Relaxed structures from a DFT study of Se on As's site at the As core of the 30° Shockley partial in GaAs (F-43m)

They can include metastable forms and reference structures, such as a clean host or a free molecule. Learned potentials proposed many of the starting structures, and made any amorphous part.

The defect in the dipole's cell (As287Ga288Se, net moment 1 μB), relaxed in r2SCAN:
576
Lattice="21.4436 -19.6645 0.9696 20.3312 19.6645 -0.8532 0 0 16.0337" pbc="T T T"
As 12.497 9.41 -0.36
Ga 28.727 10.233 -0.283
As 17.193 6.131 -0.185
As 24.153 6.123 -0.151
Ga 19.516 6.94 -0.151
Ga 26.46 6.939 -0.204
As 19.491 9.395 -0.162
As 26.43 9.392 -0.207
Ga 14.832 10.218 -0.233
Ga 21.809 10.208 -0.155
As 14.858 12.678 -0.204
Ga 17.253 3.677 -0.12
Ga 24.219 3.671 -0.098
As 21.813 12.665 -0.118
Ga 17.19 13.489 -0.129
Ga 24.124 13.482 -0.146
As 24.158 15.939 -0.068
Ga 15.119 0.406 0.038
Ga 22.025 0.4 0.042
As 17.255 15.944 -0.042
Ga 19.585 16.777 -0.013
As 12.829 -0.439 0.09
Ga 26.861 -2.858 0.235
Ga 12.956 -2.893 0.268
As 31.644 -3.585 0.395
Ga 10.709 -6.225 0.471
Ga 31.625 -6.066 0.495
As 10.699 -3.792 0.474
As 8.391 -6.994 0.602
Ga 6.129 -2.896 0.729
Ga 34.001 -2.807 0.863
As 6.238 -0.426 0.912
Ga 3.972 0.429 0.97
As 41.223 -0.424 1.109
Ga 38.935 0.412 1.166
As 4.231 2.881 1.21
As 34.164 -0.365 1.282
Ga 6.586 3.686 1.278
As 6.642 6.144 1.375
Ga 34.49 3.747 1.507
As 34.528 6.189 1.536
Ga 8.986 6.93 1.554
Ga 11.33 10.256 1.617
As 11.4 2.801 1.691
As 32.191 2.995 1.676
As 13.682 6.122 1.721
Ga 29.91 6.997 1.673
As 29.892 9.438 1.696
Ga 13.73 3.662 1.797
Ga 27.68 3.678 1.85
As 27.623 6.135 1.791
Ga 16.013 6.94 1.804
As 16 9.398 1.785
As 22.963 9.389 1.845
Ga 18.327 10.211 1.839
Ga 25.273 10.202 1.808
As 25.265 12.655 1.843
As 18.428 2.857 1.905
As 25.383 2.855 1.909
Ga 20.743 3.669 1.917
As 20.68 6.122 1.861
Ga 22.993 6.935 1.853
As 18.342 12.669 1.877
Ga 20.663 13.488 1.896
As 23.219 -0.421 2.043
As 30.043 -0.408 1.954
Ga 18.553 0.407 2.05
Ga 25.52 0.402 2.007
As 20.716 15.944 1.982
Ga 23.033 16.778 1.963
Se 9.49 -0.604 2.092
As 16.244 -0.414 2.083
Ga 11.713 0.393 2.104
As 18.732 -16.788 2.211
Ga 21.044 -15.957 2.18
As 21.043 -3.686 2.185
Ga 16.396 -2.865 2.204
Ga 23.355 -2.871 2.188
As 21.109 -13.502 2.253
Ga 16.499 -12.669 2.312
Ga 23.428 -12.683 2.265
As 16.504 -10.219 2.333
As 23.452 -10.227 2.29
Ga 18.812 -9.405 2.289
Ga 25.776 -9.414 2.334
As 18.79 -6.953 2.269
As 25.769 -6.958 2.305
Ga 14.15 -6.149 2.341
Ga 21.102 -6.138 2.254
As 14.099 -3.693 2.284
As 28.053 -3.679 2.283
Ga 30.374 -2.821 2.32
Ga 28.094 -6.135 2.377
Ga 32.17 0.654 2.377
As 30.452 -10.258 2.483
Ga 11.872 -9.426 2.457
As 11.852 -6.977 2.479
As 32.795 -6.932 2.536
Ga 9.537 -3.013 2.498
Ga 7.237 -6.202 2.628
As 7.236 -3.753 2.701
Ga 35.137 -6.148 2.758
As 35.192 -3.691 2.845
Ga 37.548 -2.889 2.941
Ga 7.422 0.433 2.932
As 2.854 -0.421 2.974
Ga 0.563 0.42 3.035
As 37.791 -0.436 3.151
Ga 35.508 0.365 3.247
As 7.786 2.846 3.291
As 35.618 2.854 3.461
Ga 10.165 3.593 3.625
As 10.161 6.076 3.597
Ga 33.379 6.993 3.557
As 12.495 9.407 3.649
Ga 31.085 3.847 3.69
As 31.051 6.262 3.68
Ga 12.492 6.932 3.7
Ga 28.737 10.22 3.723
As 14.926 2.85 3.842
As 28.842 2.861 3.841
As 17.189 6.125 3.825
Ga 26.465 6.946 3.801
As 19.49 9.392 3.845
As 26.433 9.397 3.801
Ga 14.828 10.221 3.777
As 14.849 12.683 3.807
As 21.916 2.852 3.93
Ga 17.251 3.671 3.891
Ga 24.22 3.669 3.907
As 24.16 6.123 3.855
Ga 19.512 6.937 3.858
Ga 21.808 10.208 3.853
As 21.815 12.664 3.89
Ga 17.181 13.489 3.884
Ga 24.127 13.482 3.865
As 24.167 15.941 3.944
As 19.755 -0.417 4.046
Ga 22.053 0.401 4.033
Ga 28.914 0.38 3.978
As 17.237 15.945 3.977
Ga 19.565 16.777 3.999
As 26.629 -0.422 4.054
Ga 15.065 0.404 4.08
As 22.188 -16.783 4.177
Ga 17.58 -15.964 4.233
Ga 24.516 -15.953 4.189
As 17.572 -3.689 4.204
As 24.532 -3.693 4.216
Ga 19.875 -2.868 4.176
As 12.748 -0.439 4.191
As 17.641 -13.506 4.298
As 24.587 -13.498 4.271
Ga 19.951 -12.684 4.265
Ga 26.918 -12.684 4.337
As 19.967 -10.227 4.29
Ga 15.348 -9.41 4.346
Ga 22.283 -9.411 4.289
As 15.326 -6.961 4.329
As 22.268 -6.957 4.267
Ga 17.63 -6.141 4.272
Ga 24.588 -6.145 4.293
Ga 12.946 -2.888 4.295
Ga 26.85 -2.866 4.251
As 13.047 -10.234 4.429
As 26.952 -10.223 4.353
As 29.299 -6.933 4.408
As 31.66 -3.582 4.4
Ga 29.286 -9.406 4.46
Ga 10.682 -6.164 4.498
Ga 31.63 -6.065 4.5
As 10.656 -3.695 4.538
As 8.388 -6.998 4.614
Ga 6.148 -2.911 4.755
Ga 34.041 -2.844 4.855
As 6.337 -0.448 4.929
Ga 32.255 0.649 4.861
Ga 4.039 0.424 4.978
As 41.162 -0.422 5.131
Ga 38.871 0.415 5.204
As 4.239 2.879 5.217
As 34.378 -0.431 5.277
Ga 6.586 3.687 5.287
As 6.643 6.145 5.378
Ga 34.511 3.751 5.483
As 34.536 6.191 5.538
As 32.228 2.974 5.638
Ga 8.985 6.934 5.562
Ga 11.329 10.258 5.625
As 11.384 2.784 5.715
As 13.677 6.113 5.733
Ga 29.904 7.001 5.712
As 29.892 9.438 5.717
Ga 13.724 3.649 5.812
Ga 27.671 3.681 5.828
As 27.618 6.137 5.8
Ga 16.01 6.936 5.813
As 15.998 9.395 5.791
Ga 18.326 10.207 5.846
Ga 25.271 10.194 5.817
As 30.242 -0.351 5.948
As 18.44 2.857 5.911
As 25.376 2.854 5.918
Ga 20.751 3.671 5.924
As 20.683 6.123 5.868
Ga 22.995 6.933 5.858
As 22.961 9.385 5.853
As 25.258 12.644 5.856
As 18.342 12.663 5.882
Ga 20.662 13.485 5.902
As 16.313 -0.423 6.049
Ga 18.601 0.408 6.033
Ga 25.483 0.401 6.042
As 20.712 15.941 5.983
Ga 23.024 16.779 5.967
As 23.193 -0.424 6.064
As 18.717 -16.786 6.224
Ga 21.033 -15.955 6.192
As 21.04 -3.687 6.195
Ga 16.418 -2.875 6.203
Ga 23.351 -2.873 6.199
As 21.103 -13.499 6.263
Ga 16.505 -12.667 6.316
Ga 23.422 -12.677 6.274
As 16.505 -10.218 6.341
As 23.451 -10.221 6.298
Ga 18.813 -9.405 6.299
Ga 25.778 -9.406 6.345
As 18.79 -6.953 6.279
As 25.776 -6.948 6.314
Ga 14.168 -6.167 6.341
Ga 21.1 -6.14 6.264
As 14.128 -3.715 6.277
As 28.075 -3.659 6.287
Ga 30.401 -2.783 6.319
Ga 11.617 0.377 6.252
Ga 11.882 -9.457 6.443
As 11.876 -7.02 6.441
Ga 28.105 -6.12 6.383
As 30.451 -10.255 6.491
As 32.791 -6.931 6.546
Ga 7.23 -6.22 6.643
Ga 9.521 -3.012 6.636
As 7.225 -3.78 6.734
Ga 35.131 -6.146 6.778
As 35.176 -3.687 6.88
As 2.844 -0.418 6.948
Ga 37.527 -2.876 6.96
Ga 0.563 0.423 7.011
Ga 7.342 0.438 7.008
As 37.707 -0.417 7.203
As 9.512 -0.618 7.267
Ga 35.411 0.446 7.335
As 7.756 2.858 7.307
As 35.599 2.904 7.482
Ga 10.149 3.606 7.634
As 10.155 6.085 7.606
Ga 33.377 6.98 7.565
Ga 31.086 3.724 7.676
As 31.071 6.176 7.679
Ga 12.49 6.936 7.707
As 12.495 9.409 7.656
Ga 28.726 10.219 7.734
As 14.953 2.853 7.845
As 28.813 2.883 7.84
As 17.198 6.133 7.832
Ga 26.459 6.934 7.813
As 26.429 9.385 7.81
Ga 14.831 10.217 7.784
As 14.856 12.677 7.812
Ga 28.998 0.439 7.912
As 21.917 2.851 7.942
Ga 17.266 3.683 7.894
Ga 24.221 3.67 7.918
As 24.153 6.121 7.865
Ga 19.519 6.942 7.865
As 19.491 9.395 7.854
Ga 21.807 10.207 7.862
As 21.807 12.661 7.899
Ga 17.187 13.488 7.888
Ga 24.117 13.476 7.873
As 26.696 -0.411 8.031
As 17.248 15.943 7.975
As 24.138 15.931 7.952
Ga 19.576 16.778 8.005
As 12.975 -0.462 8.125
As 19.741 -0.417 8.067
Ga 15.219 0.414 8.052
Ga 22.037 0.399 8.054
As 22.188 -16.781 8.181
Ga 17.578 -15.957 8.249
Ga 24.515 -15.95 8.195
As 17.572 -3.69 8.217
As 24.54 -3.684 8.223
Ga 19.874 -2.868 8.188
As 17.638 -13.5 8.311
As 24.585 -13.496 8.276
Ga 19.949 -12.681 8.277
Ga 26.92 -12.69 8.345
As 19.968 -10.224 8.3
Ga 22.284 -9.407 8.3
As 15.323 -6.968 8.343
As 22.271 -6.953 8.277
Ga 17.627 -6.144 8.283
Ga 24.592 -6.139 8.301
Ga 12.992 -2.924 8.292
Ga 26.86 -2.858 8.252
As 13.038 -10.24 8.441
As 26.951 -10.227 8.362
Ga 15.343 -9.419 8.356
As 29.295 -6.933 8.417
As 31.644 -3.583 8.412
Ga 29.284 -9.406 8.467
Ga 10.733 -6.314 8.483
Ga 31.624 -6.064 8.511
As 10.763 -3.905 8.491
As 8.395 -7.012 8.62
Ga 6.101 -2.903 8.756
Ga 34.001 -2.805 8.879
As 6.138 -0.431 8.926
Ga 3.901 0.445 9.004
As 41.207 -0.423 9.129
Ga 38.923 0.414 9.185
As 4.22 2.888 9.231
As 34.165 -0.364 9.299
Ga 6.583 3.687 9.305
As 6.638 6.145 9.395
Ga 34.49 3.747 9.527
As 34.527 6.189 9.558
Ga 8.982 6.938 9.572
Ga 11.329 10.259 9.633
As 11.433 2.812 9.693
As 32.19 2.995 9.694
As 13.693 6.134 9.735
Ga 29.909 6.99 9.69
As 29.894 9.428 9.713
As 9.591 -0.629 9.802
Ga 13.751 3.678 9.809
As 27.622 6.131 9.809
Ga 16.022 6.949 9.821
As 16.003 9.404 9.801
Ga 25.274 10.201 9.823
As 18.441 2.859 9.921
As 25.382 2.854 9.927
Ga 20.751 3.673 9.933
Ga 27.679 3.675 9.867
As 20.684 6.125 9.877
Ga 22.996 6.937 9.87
As 22.964 9.389 9.861
Ga 18.329 10.215 9.856
As 18.341 12.67 9.894
As 25.267 12.652 9.857
Ga 20.66 13.487 9.914
As 30.043 -0.408 9.971
Ga 25.518 0.401 10.026
As 20.707 15.943 9.999
Ga 23.02 16.775 9.982
As 16.314 -0.419 10.094
As 23.217 -0.42 10.065
Ga 11.78 0.396 10.054
Ga 18.6 0.41 10.067
As 18.727 -16.787 10.23
Ga 21.037 -15.954 10.199
As 21.044 -3.685 10.205
Ga 16.422 -2.872 10.22
Ga 23.356 -2.871 10.207
As 21.105 -13.5 10.272
Ga 16.499 -12.67 10.331
Ga 23.424 -12.68 10.284
As 23.449 -10.225 10.308
Ga 18.812 -9.405 10.308
As 18.79 -6.953 10.29
As 25.767 -6.956 10.324
Ga 21.102 -6.138 10.273
As 14.134 -3.716 10.302
As 28.052 -3.678 10.3
Ga 30.373 -2.82 10.337
As 16.503 -10.22 10.353
Ga 25.774 -9.412 10.353
Ga 14.167 -6.169 10.357
Ga 28.093 -6.133 10.395
Ga 9.567 -3.024 10.424
Ga 32.171 0.654 10.395
As 30.45 -10.252 10.499
Ga 11.885 -9.466 10.474
As 11.881 -7.031 10.489
As 32.794 -6.93 10.552
Ga 7.239 -6.201 10.64
As 7.256 -3.756 10.702
Ga 35.137 -6.147 10.775
Ga 7.498 0.401 10.814
As 35.191 -3.69 10.862
Ga 37.547 -2.889 10.96
As 2.816 -0.424 11.001
Ga 0.537 0.424 11.06
As 37.789 -0.436 11.174
Ga 35.507 0.366 11.268
As 7.806 2.823 11.292
As 35.617 2.855 11.481
Ga 10.179 3.602 11.617
As 10.167 6.083 11.604
Ga 33.379 6.993 11.584
Ga 31.084 3.847 11.709
As 31.051 6.262 11.7
Ga 12.497 6.94 11.711
As 12.497 9.413 11.664
Ga 28.737 10.219 11.737
As 17.197 6.132 11.84
Ga 26.465 6.945 11.818
As 26.433 9.395 11.817
Ga 14.831 10.225 11.793
As 14.85 12.687 11.824
As 14.942 2.86 11.853
As 21.916 2.853 11.95
As 28.842 2.861 11.86
Ga 17.262 3.679 11.904
Ga 24.219 3.669 11.926
As 24.16 6.123 11.872
Ga 19.518 6.942 11.874
As 19.494 9.397 11.862
Ga 21.811 10.211 11.869
As 21.819 12.667 11.905
Ga 17.183 13.491 11.902
Ga 24.132 13.487 11.877
Ga 28.913 0.38 11.997
As 17.237 15.946 11.996
As 24.178 15.945 11.951
Ga 19.566 16.777 12.02
As 12.836 -0.446 12.115
As 19.758 -0.415 12.082
As 26.627 -0.422 12.073
Ga 15.122 0.414 12.061
Ga 22.056 0.402 12.06
As 22.182 -16.78 12.195
Ga 24.512 -15.949 12.21
As 17.576 -3.688 12.231
As 24.531 -3.691 12.236
Ga 19.878 -2.867 12.199
Ga 17.577 -15.963 12.253
As 17.64 -13.504 12.319
As 24.584 -13.495 12.29
Ga 19.949 -12.683 12.285
As 19.966 -10.226 12.31
Ga 22.282 -9.41 12.309
As 22.266 -6.955 12.287
Ga 17.631 -6.14 12.295
Ga 24.587 -6.144 12.312
Ga 12.958 -2.901 12.291
Ga 26.849 -2.866 12.269
Ga 26.918 -12.685 12.358
As 26.952 -10.224 12.371
Ga 15.348 -9.411 12.369
As 15.327 -6.962 12.357
As 29.299 -6.932 12.425
As 31.66 -3.582 12.417
As 13.047 -10.235 12.463
Ga 29.286 -9.405 12.478
Ga 10.697 -6.196 12.476
Ga 31.63 -6.065 12.518
As 10.678 -3.743 12.466
As 8.393 -7 12.623
Ga 6.16 -2.892 12.747
Ga 34.04 -2.845 12.873
As 6.377 -0.428 12.871
Ga 32.255 0.649 12.879
Ga 4.062 0.42 12.964
As 41.159 -0.423 13.161
Ga 38.869 0.415 13.229
As 4.249 2.875 13.226
As 34.378 -0.431 13.296
Ga 6.604 3.668 13.289
As 6.651 6.133 13.39
Ga 34.511 3.752 13.504
As 34.536 6.193 13.564
Ga 8.99 6.929 13.575
Ga 11.33 10.258 13.642
As 11.413 2.831 13.704
As 32.228 2.974 13.657
As 13.689 6.133 13.745
Ga 29.904 7.007 13.73
As 29.89 9.445 13.735
Ga 13.742 3.676 13.82
Ga 27.671 3.683 13.846
As 27.618 6.139 13.818
Ga 16.019 6.947 13.828
As 16.004 9.403 13.807
Ga 25.271 10.197 13.833
As 18.436 2.858 13.931
As 25.376 2.855 13.936
Ga 20.748 3.67 13.943
As 20.682 6.123 13.886
Ga 22.995 6.934 13.876
As 22.962 9.387 13.869
Ga 18.331 10.213 13.863
As 25.26 12.647 13.868
As 18.348 12.668 13.899
Ga 20.668 13.489 13.918
As 30.242 -0.351 13.965
As 20.724 15.945 13.999
Ga 23.042 16.781 13.977
As 16.282 -0.416 14.083
As 23.192 -0.423 14.09
Ga 11.672 0.418 14.074
Ga 18.579 0.409 14.063
Ga 25.482 0.402 14.063
As 18.717 -16.786 14.242
Ga 21.033 -15.955 14.211
As 21.039 -3.686 14.219
Ga 16.405 -2.868 14.222
Ga 23.351 -2.873 14.219
As 21.103 -13.5 14.282
Ga 16.504 -12.666 14.338
Ga 23.423 -12.677 14.294
As 23.452 -10.221 14.317
Ga 18.812 -9.404 14.319
As 18.788 -6.951 14.303
As 25.777 -6.948 14.331
Ga 21.099 -6.138 14.285
As 14.112 -3.702 14.298
As 28.076 -3.659 14.305
Ga 30.402 -2.784 14.336
As 16.504 -10.216 14.365
Ga 25.778 -9.407 14.363
Ga 14.157 -6.155 14.361
Ga 28.105 -6.12 14.401
As 9.528 -0.616 14.442
As 30.453 -10.259 14.507
Ga 11.874 -9.431 14.471
As 11.858 -6.986 14.47
Ga 9.528 -3.019 14.525
As 32.791 -6.931 14.563
Ga 7.23 -6.212 14.651
As 7.231 -3.773 14.727
Ga 35.132 -6.146 14.795
As 35.177 -3.688 14.898
Ga 37.528 -2.877 14.979
As 2.884 -0.418 14.955
Ga 0.591 0.421 15.028
Ga 7.432 0.435 14.993
As 37.707 -0.418 15.225
As 7.778 2.855 15.32
Ga 35.411 0.444 15.355
As 35.601 2.902 15.5
Ga 10.16 3.598 15.639
As 10.163 6.08 15.619
Ga 33.372 6.994 15.586
Ga 31.086 3.728 15.694
As 31.071 6.181 15.696
Ga 12.493 6.937 15.722
Ga 28.999 0.44 15.929
As 14.934 2.853 15.862
As 28.814 2.885 15.857
As 26.699 -0.41 16.049
As 21.913 2.852 15.96
As 19.722 -0.416 16.093
As 22.197 -16.783 16.195
Ga 24.526 -15.955 16.207
As 17.558 -3.683 16.238
As 24.542 -3.685 16.241
Ga 19.863 -2.867 16.207
Ga 17.58 -15.958 16.267
As 17.64 -13.501 16.328
As 24.591 -13.5 16.291
Ga 19.951 -12.682 16.295
As 19.97 -10.225 16.318
Ga 22.286 -9.408 16.317
As 22.273 -6.953 16.294
Ga 17.618 -6.137 16.303
Ga 24.593 -6.139 16.318
Ga 26.926 -12.696 16.356
As 26.954 -10.232 16.376
Ga 15.338 -9.409 16.376
As 15.312 -6.956 16.364
As 29.296 -6.936 16.434
As 13.03 -10.221 16.466
Ga 29.286 -9.41 16.484
